* amorphous HfO2 with 6.7 OH per nm², surface Hf atom (bonded to 6 O, and to I of the adsorbate; 3.1 Å below the adsorbate-free surface's top heavy atom) beside intact adsorbed TiI4, coverage 0.84 per nm²: r²SCAN ΔSCF on r²SCAN+rVV10 geometries (remark: its lab check passed, but had no case like this; one small patch, and a learned potential made the glass; less sure for a transition metal in a compound) Hf 4f7/2 CLS relative to the substrate component 0.35 eV, initial-state contribution to the Hf 4f7/2 core-level shift relative to the substrate peak 0.42 eV, final-state contribution to the Hf 4f7/2 core-level shift relative to the substrate peak -0.07 eV
* α-cristobalite SiO2(101) slab bearing 4.9 NH2 per square nanometer of surface, band of the N-C stretch of CH2 bonded to C and N (mixed with the N-C stretch of CH3 bonded to N; 2 modes per cell) at the reacting site after the step N-H* + Hf(NEtMe)4 → N-Hf(NEtMe)3* + HNEtMe, cell area 1.6 nm²: PBEsol (remark: not checked against measurements; one of several forms of this termination; the product may have lower forms) out-of-plane IR intensity per cell 28 km/mol